Compound; Symmetry; Theory; Remark; Formation enthalpy [eV per atom]
tetragonal Mg3Hg2Se5; I-4m2; HSE06; -; -0.97
Nb2Ru3Sn2; R3m; LDA; -; -0.30
IrCu7; Fm-3m; MS2; doubtful: it includes the strain energy of another functional's geometry; 0.04
rhombohedral Pb3Si5; R3m; SCAN; doubtful: it includes the strain energy of another functional's geometry; 0.38
monoclinic Mg2CdZnSe2S2; C2; HSE06; -; -1.16
orthorhombic K2MgH3F; Immm; PBEsol; -; -0.99
hexagonal Sc3AlC; P63/mmc; r2SCAN; -; -0.61
Hf2SnSTe4Se; P1; rVV10; -; -0.69
CsRbIn2Cl6; Cm; AM05; doubtful: it includes the strain energy of another functional's geometry; -1.41
hexagonal Mg2PdAl; P63/mmc; MS-PBEl; doubtful: it includes the strain energy of another functional's geometry; -0.52
LaNi2Ga; R-3m; RPA@r2SCAN; -; -0.47
tetragonal Y3Zn2In; P4/mmm; PBEsol; -; -0.43
trigonal lutetium oxysulphide; P-3m1; LAK; doubtful: it includes the strain energy of another functional's geometry; -3.47
hexagonal TaIr3; P63/mmc; HSE06; -; -0.85
tetragonal Zr2Ir; I4/mcm; r2SCAN+SOC; -; -0.74
monoclinic Hf3ZrTa2Nb2Ge4; C2; PBEsol; -; -0.67